Simulation summary

Sc4Bi3Se in Cmmm, neutral Se vacancy | r2SCAN+rVV10 | change in total cell magnetization due to one vacancy: 0.00 μ_B
InSbSe in Pnma | DFT (r2SCAN) | crystal density: 5.68 g/cm3 | decomposition energy (negative if stable): -18 meV/atom | crystal binding energy relative to isolated atoms: 2.96 eV/atom